DFT results

With scalar-relativistic r2SCAN, we obtain for a free pair of neutral fluorine and rhenium atoms (head-on impact, CM-frame energies, lowest electronic state obtained) (remark: not checked against measurements) a turning-point distance for a collision energy of 300 eV of 0.696 Å, a turning-point distance for a collision energy of 1000 eV of 0.4975 Å and a turning-point distance for a collision energy of 3000 eV of 0.3397 Å. Calculations on a system of two uncharged Xe atoms in free space (head-on impact, CM-frame energies, lowest electronic state obtained) with scalar-relativistic PBE0 (remark: the same calculation in r2SCAN missed its lab check on noble gases' repulsion below 80 eV) yield a turning-point distance for a collision energy of 1 eV of 2.996 Å, a turning-point distance for a collision energy of 3 eV of 2.628 Å, a turning-point distance for a collision energy of 10 eV of 2.200 Å, a turning-point distance for a collision energy of 30 eV of 1.798 Å, a turning-point distance for a collision energy of 100 eV of 1.375 Å and a turning-point distance for a collision energy of 300 eV of 1.047 Å. Calculations on an isolated pair of neutral Al and Si atoms (lowest electronic state found, head-on collision, by centre-of-mass energy) with scalar-relativistic r2SCAN (remark: not checked against measurements) yield a turning-point distance for a collision energy of 1 eV of 1.753 Å, a turning-point distance for a collision energy of 3 eV of 1.645 Å, a turning-point distance for a collision energy of 10 eV of 1.430 Å, a turning-point distance for a collision energy of 30 eV of 1.139 Å, a turning-point distance for a collision energy of 100 eV of 0.821 Å and a turning-point distance for a collision energy of 300 eV of 0.599 Å. With scalar-relativistic ωB97M-V, we obtain for a free pair of neutral aluminum and cesium atoms (head-on impact, CM-frame energies, lowest electronic state obtained) (remark: not checked against measurements) a turning-point distance for a collision energy of 1 eV of 2.411 Å, a turning-point distance for a collision energy of 3 eV of 2.143 Å, a turning-point distance for a collision energy of 10 eV of 1.787 Å, a turning-point distance for a collision energy of 30 eV of 1.462 Å, a turning-point distance for a collision energy of 100 eV of 1.097 Å and a turning-point distance for a collision energy of 300 eV of 0.805 Å. With scalar-relativistic CCSD(T), we obtain for a free pair of neutral fluorine and selenium atoms (head-on impact, CM-frame energies, lowest electronic state obtained) (remark: not checked against measurements) a turning-point distance for a collision energy of 1 eV of 1.358 Å, a turning-point distance for a collision energy of 3 eV of 1.306 Å, a turning-point distance for a collision energy of 10 eV of 1.193 Å, a turning-point distance for a collision energy of 30 eV of 1.041 Å, a turning-point distance for a collision energy of 100 eV of 0.841 Å and a turning-point distance for a collision energy of 300 eV of 0.636 Å. With scalar-relativistic r2SCAN, we obtain for a free pair of neutral carbon and oxygen atoms (head-on impact, CM-frame energies, lowest electronic state obtained) (remark: not checked against measurements) a turning-point distance for a collision energy of 1 eV of 0.825 Å, a turning-point distance for a collision energy of 3 eV of 0.808 Å, a turning-point distance for a collision energy of 10 eV of 0.762 Å, a turning-point distance for a collision energy of 30 eV of 0.680 Å, a turning-point distance for a collision energy of 100 eV of 0.542 Å and a turning-point distance for a collision energy of 300 eV of 0.3823 Å. With scalar-relativistic Hartree-Fock, we obtain for an isolated pair of neutral F and S atoms (lowest electronic state found, head-on collision, by centre-of-mass energy) (remark: not checked against measurements) a turning-point distance for a collision energy of 1000 eV of 0.3435 Å and a turning-point distance for a collision energy of 3000 eV of 0.2105 Å. With scalar-relativistic CCSD(T), we obtain for a free pair of neutral magnesium and tantalum atoms (head-on impact, CM-frame energies, lowest electronic state obtained) (remark: not checked against measurements) a turning-point distance for a collision energy of 300 eV of 0.758 Å, a turning-point distance for a collision energy of 1000 eV of 0.538 Å and a turning-point distance for a collision energy of 3000 eV of 0.3711 Å. Calculations on an isolated pair of neutral Y and Ta atoms (lowest electronic state found, head-on collision, by centre-of-mass energy) with scalar-relativistic CCSD(T) (remark: not checked against measurements) yield a turning-point distance for a collision energy of 300 eV of 0.937 Å, a turning-point distance for a collision energy of 1000 eV of 0.695 Å and a turning-point distance for a collision energy of 3000 eV of 0.514 Å. With scalar-relativistic r2SCAN, we obtain for a free pair of neutral beryllium and krypton atoms (head-on impact, CM-frame energies, lowest electronic state obtained) (remark: not checked against measurements) a turning-point distance for a collision energy of 1000 eV of 0.3338 Å and a turning-point distance for a collision energy of 3000 eV of 0.1957 Å. With scalar-relativistic ωB97M-V, we obtain for an isolated pair of neutral Ca and Ge atoms (lowest electronic state found, head-on collision, by centre-of-mass energy) (remark: not checked against measurements) a turning-point distance for a collision energy of 1 eV of 2.139 Å, a turning-point distance for a collision energy of 3 eV of 1.925 Å, a turning-point distance for a collision energy of 10 eV of 1.590 Å, a turning-point distance for a collision energy of 30 eV of 1.307 Å, a turning-point distance for a collision energy of 100 eV of 1.016 Å and a turning-point distance for a collision energy of 300 eV of 0.752 Å. With scalar-relativistic Hartree-Fock, we obtain for a free pair of neutral potassium and iridium atoms (head-on impact, CM-frame energies, lowest electronic state obtained) (remark: not checked against measurements; lacks spin-orbit coupling, which matters here) a turning-point distance for a collision energy of 3 eV of 2.007 Å, a turning-point distance for a collision energy of 10 eV of 1.649 Å, a turning-point distance for a collision energy of 30 eV of 1.369 Å and a turning-point distance for a collision energy of 100 eV of 1.085 Å. With scalar-relativistic r2SCAN, we obtain for an isolated pair of neutral O and Re atoms (lowest electronic state found, head-on collision, by centre-of-mass energy) (remark: not checked against measurements) a turning-point distance for a collision energy of 300 eV of 0.677 Å, a turning-point distance for a collision energy of 1000 eV of 0.4799 Å and a turning-point distance for a collision energy of 3000 eV of 0.3263 Å. With scalar-relativistic ωB97M-V, we obtain for a free pair of neutral iron and platinum atoms (head-on impact, CM-frame energies, lowest electronic state obtained) (remark: not checked against measurements; lacks spin-orbit coupling, which matters here) a turning-point distance for a collision energy of 1 eV of 1.761 Å, a turning-point distance for a collision energy of 3 eV of 1.685 Å, a turning-point distance for a collision energy of 10 eV of 1.529 Å, a turning-point distance for a collision energy of 30 eV of 1.323 Å and a turning-point distance for a collision energy of 100 eV of 1.076 Å. With scalar-relativistic MP2, we obtain for an isolated pair of neutral Y and Ir atoms (lowest electronic state found, head-on collision, by centre-of-mass energy) (remark: not checked against measurements) a turning-point distance for a collision energy of 300 eV of 0.946 Å. With scalar-relativistic MP2, we obtain for a free pair of neutral zinc and molybdenum atoms (head-on impact, CM-frame energies, lowest electronic state obtained) (remark: not checked against measurements) a turning-point distance for a collision energy of 1 eV of 2.124 Å, a turning-point distance for a collision energy of 3 eV of 1.925 Å, a turning-point distance for a collision energy of 10 eV of 1.642 Å, a turning-point distance for a collision energy of 30 eV of 1.350 Å, a turning-point distance for a collision energy of 100 eV of 1.065 Å and a turning-point distance for a collision energy of 300 eV of 0.825 Å.